intermetallic TiMnCoGa in F-43m, point defect Ga_Ti^0, 32-atom cell, from the pure elements by vdW-DF2 (remark: doubtful: it includes the strain energy of another functional's geometry) => defect formation enthalpy ΔHf 1.25 eV
magnesium mercury zinc sulfide MgHgZn4S6 in P3m1, point defect v_Zn^0 (site 3 of 4), 36-atom cell, from the pure elements by GGA-PBEsol => defect formation enthalpy ΔHf 4.02 eV
titanium tantalum germanide Ti4TaGe3 in I4/mcm, point defect v_Ge^0 (next to 2 Ta and 8 Ti), 32-atom cell, from the pure elements by HSE (remark: doubtful: it includes the strain energy of another functional's geometry) => defect formation enthalpy ΔHf 4.18 eV
Ba3HfTi2O9 in P-3m1, neutral Ti vacancy, 30-atom cell, from the pure elements by HSE (remark: doubtful: it includes the strain energy of another functional's geometry) => defect formation enthalpy ΔHf 17.17 eV
Zr3NiAuCuAl3 in P3, neutral Al vacancy, 27-atom cell, from the pure elements by MACE-MPA-0 (machine-learned potential) => defect formation enthalpy ΔHf 2.67 eV
YCuZnAl2 in I4mm, neutral Zn vacancy, 25-atom cell, from the pure elements by MACE-MPA-0 (machine-learned potential) => defect formation enthalpy ΔHf 1.34 eV
In5NP2As2 in Cm, point defect v_In^0 (site 3 of 5), 30-atom cell, from the pure elements by PET-OMat-S (machine-learned potential) => defect formation enthalpy ΔHf 2.26 eV
ordered Sc0.5In0.5N in C2/c, point defect N_i^0, 32-atom cell, from the pure elements by r2SCAN+D3(BJ)-ATM => defect formation enthalpy ΔHf 3.72 eV
intermetallic Ca2PdZn7 in P-4m2, point defect B_i^0, 30-atom cell, from the pure elements by mBEEF (remark: doubtful: it includes the strain energy of another functional's geometry) => defect formation enthalpy ΔHf 1.62 eV
Zr3TiSeTe7 in P3m1, point defect Ti_Te^0 (site 6 of 7), 36-atom cell, from the pure elements by MS-PBEl (remark: doubtful: it includes the strain energy of another functional's geometry) => defect formation enthalpy ΔHf 3.48 eV
Ga5Al3As6Sb2 in Pm, point defect Ga_Sb^0 (next to 1 Al and 3 Ga), 32-atom cell, from the pure elements by rVV10 (remark: doubtful: it includes the strain energy of another functional's geometry) => defect formation enthalpy ΔHf 0.79 eV
intermetallic RuIr2Co in I-4m2, point defect v_Ru^0, 32-atom cell, from the pure elements by HSE (remark: doubtful: it includes the strain energy of another functional's geometry) => defect formation enthalpy ΔHf -6.64 eV